According to r2SCAN, a Ga atom (bonded to 4 O; 2.61 Å from the defect) at interstitial H (charge -1; as a hydroxyl; nearest metals Zn at 2.4 Å, Ga at 2.4 Å, Ga at 2.5 Å, Ga at 2.6 Å and In at 2.7 Å) in low-density a-InGaZnO4 (ρ = 5.53 g/cm³) (remark: such values missed their lab check; a learned potential made the glass; metals trap two of the electrons, and in HSE06 such forms are almost never as stable as charge +1; includes a lasting rearrangement of the glass) has a C_Q(⁷¹Ga) of 16.8 MHz and an EFG asymmetry parameter η of 0.49.